polar orthorhombic (Pca21) Hf0.5Zr0.5O2 with Y on 6.25% of the cation sites and W on 3.12% of the cation sites (stress-free, one quasi-random Zr15Hf14Y2WO64 cell, single domain, axis 1 the long one and 3 along the polarization as counted from fluorite) was studied in r²SCAN (remark: not checked against measurements), where its piezoelectric constant e33 equals -1.47 C/m², its piezoelectric constant e31 equals -2.19 C/m², its piezoelectric constant e32 equals -1.75 C/m², its piezoelectric constant e15 equals -0.33 C/m² and its piezoelectric constant e24 equals 0.66 C/m².